Simulation summary

| formula | symmetry | system | functional | remark | result |
|---|---|---|---|---|---|
| La2OSeF2 | R-3m | neutral V(O) center, O-rich | r2SCAN meta-GGA | - | unrelaxed defect formation energy 6.88 eV; change in net magnetisation 0.0 Bohr magnetons |
| zinc-blende cadmium telluride | - | Cd(i) center, in the growth that favours it most | r²SCAN+rVV10 with HSE06 band edges | further charges may be stable | formation energy (E_F = E_g/2) 1.04 eV |
| Ba2CuAu | R3m | - | r²SCAN+rVV10 | - | volume per atom 37.3 Å3/atom |
| La3ZnAlS7 | P63 | Al vacancy, in the growth that favours it most | r²SCAN with HSE06 band edges | further charges may be stable | formation energy (E_F = E_g/2) 2.54 eV |
| (0001)-oriented ilmenite-type VCuO3 surface | R-3 | outermost layer Cu, subsurface 3 O | r2SCAN meta-GGA | - | specific surface energy 0.54 J/m² |
| zinc-blende SiGe | F-43m | P on Si's site next to a vacancy of Si, an ordered alloy | HSE06 hybrid DFT | P_Si–v_Si(+1) can rearrange into a lower defect; P_Si–v_Si can rearrange into a lower defect; P_Si(+1) can rearrange into a lower defect | E_bind (P(Si)¹⁺ + V(Si)⁰ → (P(Si)–V(Si))¹⁺, positive if bound) 0.14 eV |
| (112)-oriented HgMgS2 surface | P-4m2 | outermost layer HgMgS2, subsurface HgMgS2, from the bulk band edges | HSE06 hybrid DFT | - | E_vac − E_VBM 6.62 eV |
| ZrCuNaS3 | Cmcm | H(i) center | HSE06 hybrid DFT | further charges may be stable | (1+/1-) CTL above the VBM 1.31 eV; (1+/1-) CTL below the CBM 0.09 eV |
| HfZr3O8 | P1 | F on O's site, site 1a at 0.34 0.36 0.4 | r²SCAN with HSE06 band edges | - | PL FWHM (300 K, hole capture, initial charge 0) 0.59 eV |
| KF·2H2O | Pmc21 | (110) surface, ending in H over 2 O, from the bulk band edges | r²SCAN+rVV10 | - | E_vac − E_VBM 6.63 eV |
| Y3Cu4Sn4 | Immm | (001) surface, ending in Y over 2 Cu | r2SCAN meta-GGA | - | workfunction 2.91 eV |
| (10-10)-oriented AgLa3SiS7 surface | P63 | outermost layer a half-occupied layer of Ag, subsurface S | r2SCAN meta-GGA | - | computed surface bandgap E_g 2.15 eV |